First-principles data

DD-RSH-CAM run on Pb2ZrTiO6 (R3m), Fe on Pb's site, on the 3a site with 9 O neighbours at a mean 2.77 Å finished: distance from the Fe atom to its nearest neighbour, O (charge -1) = 2.00 Å, displacement of the Fe atom from the lattice site (charge -1) = 1.19 Å, distance from the Fe atom to its nearest neighbour, O (charge -2) = 2.01 Å, displacement of the Fe atom from the lattice site (charge -2) = 1.20 Å
r2SCAN meta-GGA run on zeta-Nb2O5, Fe_Nb center (remark: this charge state isn't settled) finished: distance from the Fe atom to its nearest neighbour, O (charge 0) = 1.69 Å, displacement of the Fe atom from the lattice site (charge 0) = 0.17 Å, distance from the Fe atom to its nearest neighbour, O (charge -3) = 1.93 Å, displacement of the Fe atom from the lattice site (charge -3) = 0.09 Å